Calculated properties

1. bare Rh(111), surface Rh atom (bonded to 9 Rh, and to Ti and Br of the adsorbate; level with the adsorbate-free surface's top heavy atom; one of 4 alike) beside intact adsorbed TiBr4, coverage 1.01 per nm²: r2SCAN ΔSCF on r2SCAN+rVV10 geometries (remark: its lab check passed, but had no case like this; partly dissociated, with a bond stretched by over 18%) Rh 3d5/2 binding energy (referenced to the Fermi level, calibrated to one measured line) 307.19 eV, rhodium 3d5/2 core-electron binding energy shift (ΔCEBE) from the same level in the substrate -0.03 eV, initial-state contribution to the Rh 3d5/2 core-level shift relative to the substrate peak -0.41 eV, core-hole screening contribution to the Rh 3d5/2 BE shift relative to the substrate signal 0.38 eV